With DD-PBE0 on HSE06 geometries, we obtain for P_{Si}-Ti_{Si} in 4H-silicon carbide (4H polytype, charge 0, spin 1/2, on the quasi-cubic site of Si and the quasi-cubic site of Si, about C1 symmetry, nucleus: Si with 4 C at 1.87 to 1.90 Å, 3.03 Å from the atom with the most spin) (remark: the isotropic part lacks core polarization) an isotropic HFCC of ²⁹Si of -24.7 MHz and a silicon-29 dipolar hyperfine coupling constant (A∥ − A_iso)/2 of -0.71 MHz.